compound; symmetry; case; method; result
Ti4CoAl3; Cm; -1% biaxial strain in the (001) plane; r2SCAN meta-GGA; "longest center-to-vertex distance in the Al coordination polyhedron 3.340 angstrom; out-of-plane strain ε⊥ for the (001) orientation 1.219 %"
Zr-Pt compound Zr₅Pt₃; #115; -; r2SCAN meta-GGA; near-Fermi-level density of states (DOS, window half-width ≈ 0.2 eV) 0.651 states/eV per atom
SnCa₄GeSe₆; #12; -; HSE06 hybrid DFT; atomic volume 26.0 Å3/atom
C₂₂H₈NiO₆S₁₂; #14; P = 3 GPa; rSCAN; calculated band gap Eg 0.61 eV